Computed values

Mg<sub>5</sub>Sr<sub>2</sub>Si<sub>3</sub> (P4mm), neutral silicon vacancy defect (VSi) (site 2 of 3), 30-atom supercell
functional: DFT (r2SCAN)
electronic DOS in a window of about ±0.4 eV centered on the Fermi energy: 0.245 states/eV per atom

beta-KBH<sub>4</sub>, (100) facet, 4.6 Å thick film
functional: hybrid DFT (HSE06)
E<sub>vac</sub> − E<sub>CBM</sub>: 0.99 eV

ordered LaP<sub>0.5</sub>As<sub>0.5</sub> (P4/mmm)
functional: PET-OMat-S (machine-learned potential)
volume per atom: 28.7 Å³ per atom

LaSc3Al8 (P3m1)
functional: DFT-LDA
electronic DOS in a window of about ±0.4 eV centered on the Fermi energy: 0.591 states/eV per atom

ordered Ta<sub>0.5</sub>Nb<sub>0.5</sub>C (I4<sub>1</sub>/amd)
functional: PET-OMAD-S (machine-learned potential)
incompressibility: 289 GPa

V<sub>2</sub>Ni<sub>3</sub>O<sub>8</sub> (Cmce), nickel-site iron (Fe<sub>Ni</sub>) (site 2 of 2), 1-in-6 replacement
functional: PBEsol+DMFT
maximum long-time d-shell magnetic moment in the paramagnetic phase: 3.758 Bohr magnetons
largest instantaneous d-shell moment m<sub>inst</sub>: 3.793 Bohr magnetons

Cu<sub>2</sub>YLaO<sub>4</sub> (P-3m1)
functional: MACE-MPA-0 (machine-learned potential)
volume per atom: 17.1 Å³ per atom

h-GaTe, tellurium-site sulfur (STe), 1-in-16 replacement
functional: HSE06+D3(BJ)
remark: doubtful: it includes the strain energy of another functional's geometry
substitutional energy: -0.54 eV

Al<sub>3</sub>Co<sub>2</sub>RhHf<sub>3</sub> (P31m), neutral hafnium vacancy defect (VHf), 27-atom supercell
functional: DFT (r2SCAN)
average outward movement of the atoms coordinating the defect site: -0.029 Å
maximum host-atom displacement: 0.432 Å

G-phase Al<sub>16</sub>Co<sub>7</sub>Ti<sub>6</sub>, cobalt-site nickel (NiCo) (site 1 of 2), 1-in-7 replacement
functional: DFT (r2SCAN)
electronic DOS in a window of about ±0.4 eV centered on the Fermi energy: 0.632 states/eV per atom

Cu<sub>2</sub>MgGeSe<sub>4</sub> (I-42m), (100) facet, 8.6 Å thick film
functional: r²SCAN+D3(BJ)
calculated electronic band gap: 0.94 eV

LuLiRb<sub>2</sub>Cl<sub>6</sub> (Fm-3m)
functional: DFT (PBEsol)
ΔE<sub>f</sub>: -2.15 eV atom⁻¹

HgPb<sub>5</sub>Te<sub>6</sub> (C2/m)
functional: HISS
remark: doubtful: the gap is so narrow that the bands may be crossed or inverted
calculated minimum direct band gap: 1.150 eV

Al<sub>2</sub>SrTe<sub>4</sub> (I422)
functional: DFT (r2SCAN)
volume per atom: 33.9 Å³ per atom

MgSrSi (Pnma)
functional: HSE12s
calculated electronic band gap: 0.29 eV

BeNaP (P-6m2), (11-20) facet, 14.6 Å thick film
functional: DFT (PBEsol)
E<sub>vac</sub> − E<sub>VBM</sub>: 4.02 eV